Within HSE06, the (100) surface of Nb5Pd2 (space group I4/mmm) (6.6 Å film) is found to have an E_vac − EF of 3.68 eV. The (010) surface of InBi (space group Pmmn) (16.9 Å film) was studied in r2SCAN (remark: doubtful: it includes the strain energy of another functional's geometry), where its surface energy σ equals 0.38 J/m^2. Within PET-MAD-S 1.6 (machine-learned potential), ordered Hf₂.₅Ti₁.₅Ru (space group P1) is found to have a volume per atom of 18.6 Å³/atom. Within r2SCAN+SOC, oxygen-site arsenic in a sheet of GeO (x_As = 12.5%) (remark: doubtful) is found to have an E_vac − EF of 4.94 eV.